DFT results

crystal	case	method	remark	result
atomic N on the ferromagnetic Co(0001) surface	2.1 N atoms per nm², energetically preferred site	rev-vdW-DF2	this method missed its lab check on pure metals	Ead of N with μ_N = E(NH3) − (3/2) E(H2) (gas-phase molecules, negative if exothermic) 0.31 eV
AlMe2Cl adsorbed on 4H-SiC(0001), with one H on each top Si atom	coverage 1.02 per nm², intact	rev-vdW-DF2//r²SCAN+rVV10	not checked against measurements	adsorption energy with respect to 1/2 (AlMe2Cl)2(g) 0.28 eV
AlCl3 adsorbed on dried amorphous SiO2, with strained, exposed Si and 1.4 free OH per nm²	coverage 0.69 per nm², intact	rev-vdW-DF2//r²SCAN+rVV10	the same calculation in r2SCAN+rVV10 missed its lab check; one small patch, and a learned potential made the glass; the surface is metastable, as it has a lower form; at best metastable, as a reacted form is lower in r2SCAN+rVV10	energy of adsorption from half an isolated Al2Cl6 molecule -0.74 eV
AlMe3 adsorbed on Si(111), with one CH3 on each top Si atom	molecular adsorbate, areal density 0.87 nm⁻²	HSE06-D3//r²SCAN+rVV10	not checked against measurements	adsorption energy relative to half a TMA dimer in the gas phase 0.04 eV
AlCl3 precursor or reactant on an unpassivated α-MoO3(010) surface	molecular adsorbate, areal density 0.77 nm⁻²	HSE06-D3//r²SCAN+rVV10	not checked against measurements	energy of adsorption from half an isolated Al2Cl6 molecule -0.38 eV
AlMe2Cl adsorbed on chlorinated rutile TiO2(110), with 2.6 terminal Cl and 2.6 bridging Cl per nm²	molecular adsorbate, areal density 0.87 nm⁻²	RPBE-D3//r²SCAN+rVV10	not checked against measurements; depends on the slab's thickness; at best metastable, as a reacted form is lower in r2SCAN+rVV10	adsorption energy with respect to 1/2 (AlMe2Cl)2(g) -0.75 eV
AlCl3* on bixbyite In2O3(111) fluorinated with 3.4 bridging F per nm²	molecular adsorbate, areal density 0.56 nm⁻²	HSE06-D3//r²SCAN+rVV10	not checked against measurements; a bond of the surface opens	energy of adsorption from half an isolated Al2Cl6 molecule -2.26 eV
single NO molecule on a free-standing nanoporous h-BN monolayer (one N and its three nearest neighbours removed, 6 pore-edge atoms substituted by O)	-	rev-vdW-DF2 on r²SCAN+rVV10 geometries	r2SCAN+rVV10 missed its lab check on the few such cases measured	adsorption energy (in its physisorption well on the way in, negative if bound) -0.174 eV; adsorption energy (in its physisorption well on the way out, negative if bound) -0.087 eV
one Ne atom on free-standing monolayer 1H-MoS2 with O in place of one S of the upper face	-	r²SCAN+rVV10	r2SCAN+rVV10 missed its lab check on the few such cases measured	adsorption energy (in its physisorption well on the upper side, negative if bound) -0.076 eV
AlCl3 on Ge(110) whose top Ge atoms each carry one H	molecular adsorbate, areal density 0.74 nm⁻²	RPBE-D3//r²SCAN+rVV10	not checked against measurements	energy of adsorption from half an isolated Al2Cl6 molecule -0.19 eV
InP (001) (clean, 2x4 mixed-dimer reconstruction)	reaction GaCl(g) → GaCl* (adsorption of a growth species), in-plane supercell area 2.77 nm²	RPBE//r²SCAN+rVV10	not checked against measurements; a bond of the slab itself opens	energy change on adsorption ΔE -0.39 eV
AlMe2Cl adsorbed on amorphous HfO2 with 6.7 OH per nm²	molecular adsorbate, areal density 0.84 nm⁻²	r²SCAN+rVV10	not checked against measurements; one small patch, and a learned potential made the glass	adsorption energy with respect to 1/2 (AlMe2Cl)2(g) -1.47 eV
one Ne atom on free-standing graphene with a divacancy	-	HSE06-D3(BJ) on r²SCAN+rVV10 geometries	r2SCAN+rVV10 missed its lab check on the few such cases measured	physisorption energy (negative if bound) -0.031 eV
atomic P on the stepped Mo(321) surface	1.8 P atoms per nm², energetically preferred site	RPBE on rescaled rev-vdW-DF2 geometries	the same calculation in rev-vdW-DF2 missed its lab check on pure metals	Ead of P with μ_P = E(PH3) − (3/2) E(H2) (gas-phase molecules, negative if exothermic) -2.27 eV
clean β2(2×4)-reconstructed GaAs(001)	reaction InCH3(g) → InCH3* (adsorption of a growth species), in-plane supercell area 2.55 nm²	r²SCAN+rVV10	not checked against measurements	energy change on adsorption ΔE -2.05 eV
clean Ga-adatom GaN(000-1)-(2×2) surface	reaction GaCH3(g) → GaCH3* (adsorption of a growth species), in-plane supercell area 1.05 nm²	rev-vdW-DF2//r²SCAN+rVV10	not checked against measurements; a bond of the slab itself opens; includes a rearrangement of the surface	energy change on adsorption ΔE -3.15 eV
S(ads) on the (Al,Ir)-terminated (110) face of IrAl	2.0 S atoms per nm², energetically preferred site	RPBE on rescaled rev-vdW-DF2 geometries	the same calculation in rev-vdW-DF2 missed its lab check on pure metals	adsorption energy Ead of sulfur with μ_S = E(H2S) − E(H2) (gas-phase molecules, Ead < 0 exothermic) -1.13 eV
clean Si(001)-2×1, with its top layer of Ge	reaction GaCH3(g) → GaCH3* (adsorption of a growth species), A_cell = 2.36 nm²	HSE06-D3(BJ)//r²SCAN+rVV10	not checked against measurements	adsorption energy (negative if bound) -2.23 eV
AlCl3 on β-Si3N4(0001) with surface coverages of 6.0 NH2/nm² and 6.0 NH/nm²	molecular adsorbate, areal density 0.67 nm⁻²	RPBE-D3//r²SCAN+rVV10	not checked against measurements	energy of adsorption from half an isolated Al2Cl6 molecule -1.67 eV
H-covered AlN(0001)-(2×2) surface with N adatoms	reaction GaCH3(g) → GaCH3* (adsorption of a growth species), in-plane supercell area 1.00 nm²	r²SCAN+rVV10	not checked against measurements; includes a rearrangement of the surface; other bonds change too	energy change on adsorption ΔE -1.99 eV
AlMe2Cl adsorbed on fluorinated bixbyite Y2O3(111), with 3.1 bridging F per nm²	molecular adsorbate, areal density 0.52 nm⁻²	r²SCAN+rVV10	not checked against measurements	adsorption energy with respect to 1/2 (AlMe2Cl)2(g) -2.31 eV
atomic Cl on the Al-terminated θ-CuAl2(001) surface	1.4 Cl atoms per nm², energetically preferred site	RPBE on rescaled rev-vdW-DF2 geometries	the same calculation in rev-vdW-DF2 missed its lab check on pure metals	adsorption energy (Cl taken from gaseous HCl minus ½ H2, negative if exothermic) -1.29 eV
AlMe3 adsorbed on bare tetragonal SrTiO3(001), TiO2-ended	molecular adsorbate, areal density 0.83 nm⁻²	rev-vdW-DF2//r²SCAN+rVV10	not checked against measurements; the real surface's reconstruction is left out; at best metastable, as a reacted form is lower in r2SCAN+rVV10	adsorption energy relative to half a TMA dimer in the gas phase -1.59 eV
BH3 adsorbed on the clean Cu(111) surface	molecular adsorbate, areal density 1.14 nm⁻²	vdW-DF2	the same calculation in r2SCAN+rVV10 missed its lab check	energy of adsorption from half an isolated B2H6 molecule 0.13 eV
one H2 molecule on free-standing monolayer 1H-MoS2 with one S vacancy in the upper face	-	HSE06-D3(BJ) on r²SCAN+rVV10 geometries	r2SCAN+rVV10 missed its lab check on the few such cases measured; the molecule can also react with the sheet	adsorption energy (in its physisorption well on the upper side, negative if bound) -0.109 eV
H-covered GaP(001)-2×2	reaction As2(g) → As2* (adsorption of a growth species), one H on each dimer, 1.18 nm² cell	RPBE//r²SCAN+rVV10	not checked against measurements	adsorption energy (negative if bound) 0.17 eV
AlCl3 on the clean TiN(111) surface, Ti-terminated	molecular adsorbate, areal density 1.08 nm⁻²	rev-vdW-DF2	the same calculation in r2SCAN+rVV10 missed its lab check; at best metastable, as a reacted form is lower in r2SCAN+rVV10	energy of adsorption from half an isolated Al2Cl6 molecule -2.27 eV
AlMe3 adsorbed on fluorinated wurtzite ZnO(10-10), with 11.9 F per nm²	molecular adsorbate, areal density 0.75 nm⁻²	r²SCAN+rVV10	not checked against measurements; the surface is metastable, as it has a lower form; a bond of the surface opens	adsorption energy relative to half a TMA dimer in the gas phase -1.08 eV
one HF molecule interacting with a free-standing graphene sheet with a naphthalene-shaped ten-atom vacancy whose 8 edge atoms are each bonded to one H atom	-	rev-vdW-DF2 on r²SCAN+rVV10 geometries	r2SCAN+rVV10 missed its lab check on the few such cases measured	physisorption energy (negative if bound) -0.257 eV